## β-Si₃N₄(0001) with NH₂ and NH coverages of 6.0 and 6.0 nm⁻², band of the N-H stretch of hydrogen-bonded NH2 bonded to two Si (the higher in wavenumber of 2 such; one mode per cell) at the reacting site after the step N-H* + MoCl5 → N-MoCl4* + HCl, 1.5 nm² cell
rev-vdW-DF2 results
remark: such values missed their lab check in r2SCAN+rVV10; the product may have lower forms
harm. freq.: 3054 cm-1

## electron-impact fragmentation of P(O)H₂ gas into the cation PH₂⁺ and the atomic anion O⁻
ωB97M-V//ωB97X-D3(BJ) results
remark: not checked against measurements
0 K thermochemical threshold energy: 12.83 eV

## single gas-phase pair of neutral S and In atoms, lowest electronic state found, classical scattering by the repulsive part of the potential, by centre-of-mass energy
scalar-relativistic MP2 results
remark: not checked against measurements; the basis may hold a barely bound electron too tightly
transport cross section at 3000 eV: 0.623 Å²

## bare Mo(110), surface Mo atom (bonded to 10 Mo, and to C of the adsorbate; level with the adsorbate-free surface's top heavy atom; one of 4 alike) beside reacted CF2 (split into CF (on Mo) and F (on Mo)), coverage 0.89 per nm²
r²SCAN ΔSCF on r²SCAN+rVV10 geometries results
remark: its lab check passed, but had no case like this; other products may be lower
Mo 3d5/2 binding energy (referenced to the Fermi level, calibrated to one measured line): 227.74 eV
Mo 3d5/2 binding energy shift relative to the substrate peak: -0.15 eV
initial-state component of the Mo 3d5/2 binding energy shift with respect to the substrate line: -0.11 eV
Mo 3d5/2 XPS shift due to final-state effects, measured from the substrate's own peak: -0.04 eV

## gas-phase dissociative electron attachment e⁻ + Ti(NMe2)(OH) → Ti(OH)⁻ + NMe2
CCSD(T)//ωB97X-D3(BJ) results
remark: not checked against measurements
0 K thermochemical threshold energy: 2.98 eV

## amorphous Al2O3 with 7.2 OH per nm², MoCl5 adsorbed on a full inhibitor layer of benzotriazole (bound by benzotriazole + OH* → C6H4N3* + H2O; 3.6 per nm²), less one molecule per cell,, 1.11 nm² cell, gas at 10 Pa
transition-state theory on optB88-vdW//r²SCAN+rVV10 results
remark: not checked against measurements; one patch of a glass that a learned potential made; the slab has a lower form; with estimated vibrations
log10 θ_mol,eq (fractional, non-reactive) at 400 °C: -2.9

## OH-terminated amorphous SiO₂ (4.1 OH nm⁻²), reaction SiMe(NMe2)3 → SiC7H21N3(H)* (in which the surface's O-H bond parts, with what it took from the surface in brackets; SiMe(NMe2)3 = tris(dimethylamino)(methyl)silane), 1.45 nm² cell, gas at 10 Pa
transition-state theory on ωB97M-V//r²SCAN+rVV10 results
remark: r2SCAN+rVV10 missed its lab check on sticking probabilities; one patch of a glass that a learned potential made; the adsorbed and transition states count from slightly different forms of the surface; the product can fall back, so it assumes a further step that takes 1 s; the reference surface relaxed to a lower form; the slab has a lower form
log10 of the site-normalised net rate (s⁻¹) at 150 °C, parallel reactions not considered: -0.3
log10 of the site-normalised net rate (s⁻¹) at 250 °C, parallel reactions not considered: -3.2
log10 of the site-normalised net rate (s⁻¹) at 350 °C, parallel reactions not considered: -5.1
log10 of the site-normalised net rate (s⁻¹) at 450 °C, parallel reactions not considered: -6.6

## bixbyite In2O3 [Ia-3], La on In's site, C2-symmetric In site, neutral, 1e20 defects/cm³
PBEsol (partly with r²SCAN force constants) + T-matrix and Boltzmann transport results
remark: the same calculation in r2SCAN missed its lab check
κ_L (300 K, defect mass perturbation only): 12.7 W/m·K
lattice thermal conductivity κ_L at 300 K including only the force-constant perturbation of the defect: 11.7 W/m·K

## monoclinic HfO2 [P21/c], interstitial Cu, charge +2, spin 1/2, about Ci symmetry, nucleus: O with 1 Cu at 1.91 Å and 3 Hf at 2.15 to 2.21 Å, 1.91 Å from the atom with the most spin, mean of 2 alike
DFT-HSE06 results
isotropic ¹⁷O HFCC: -40.0 MHz
¹⁷O dipolar hyperfine coupling T (A∥ = a_iso + 2T): -16.3 MHz
eQV_zz/h at the ¹⁷O nucleus: -3.27 MHz
η: 0.88
net unpaired spin inside the atomic Voronoi polyhedron: 0.090 electrons
local s-channel spin population (PAW-sphere projection): 0.005 electrons

## monoclinic InGaZnO₄ [P2/m, no. 10], Si_Ga–Oᵢ pair, Ga and Zn ordered in rows, charge +1, C1 but nearly Cs symmetry
DFT-r2SCAN results
oxygen–oxygen bond distance in the defect centre: 1.438 Å
average distance between the defect Si atom and 4 neighboring O atoms: 1.713 Å
net integrated spin magnetization: 0 Bohr magnetons

## gas-phase dissociative ionization e⁻ + AlCl(NMe3) → Al(NMe3)⁺ + Cl + 2 e⁻
B2GP-PLYP-D3(BJ)//ωB97X-D3(BJ) results
remark: not checked against measurements
0 K thermochemical threshold energy: 9.68 eV

## an isolated pair of neutral As and Y atoms, lowest electronic state found, relative to the separate atoms
scalar-relativistic PBE0 results
remark: not checked against measurements
E_int at R = 0.7 Å: 625.3 eV
E_int at R = 0.8 Å: 379.0 eV
E_int at R = 0.9 Å: 242.2 eV
E_int at R = 1 Å: 159.2 eV
E_int at R = 1.1 Å: 105.6 eV
E_int at R = 1.2 Å: 70.02 eV

## *BHN(C(CH₃)(NCH₃))(CH₃) → *Me-amd + *BH over Ru(10-15), Me-amd: N,N'-dimethylacetamidinate
harmonic transition-state theory on RPBE//rev-vdW-DF2 results
remark: a bond is so stretched that an adsorbate may be little more than its pieces; the barrier may be far too high, as the path may not begin at the reactant's lowest pose
log10 of the forward rate constant in s⁻¹ at 200 °C: 5.5
log10 of the forward rate constant in s⁻¹ at 300 °C: 6.8
log10 of the forward rate constant in s⁻¹ at 400 °C: 7.7

## gas-phase reaction Be(NEt2)2 → Be(NHEt)(NEt2) + C2H4
PBE0-D3(BJ) results
remark: not checked against measurements
enthalpy change of the reaction at 298 K: 90.6 kJ mol⁻¹
ΔS(298 K, 1 bar) for the reaction: 159 J/(mol K)

## SiH₂SiH₂(a) → 2 SiH₂(a) over the Co/Si-terminated CoSi(100) facet
rev-vdW-DF2 results
remark: not checked against measurements
reaction energy with each species adsorbed separately: 0.26 eV

## single gas-phase pair of neutral Pd and Ag atoms, lowest electronic state found, relative to the separate atoms
scalar-relativistic LDA results
remark: not checked against measurements
E_int at R = 0.35 Å: 8465.6 eV
E_int at R = 0.4 Å: 5804.6 eV
E_int at R = 0.45 Å: 4157.1 eV
E_int at R = 0.5 Å: 3078.5 eV
E_int at R = 0.6 Å: 1753.2 eV
E_int at R = 0.7 Å: 1000.2 eV